1. DyRu2B (space group Pnma), temperature: 600: r2SCAN 4ph scattering rate Γ$_{4ph}$ normalised by the total rate for heat-carrying modes at 600 K (BTE with r2SCAN force constants) 5.2 %, r2SCAN BTE mean free path Λ$_{50}$ at 50% thermal conductivity accumulation at 600 K 14.7 nm